First-principles data

1. Zn2PAt in I-42d: DFT-PBEsol hole effective mass (harmonic mean over directions) 0.206 m0, G_VRH 19.29 GPa, Young's modulus (Voigt–Reuss–Hill average) 50.78 GPa, single-crystal elastic constant C11 61.41 GPa, single-crystal elastic constant C12 34.16 GPa
2. ZrTeS4 in P2/m: DFT (LDA) (remark: doubtful) hole effective mass (harmonic mean over directions) 0.245 m0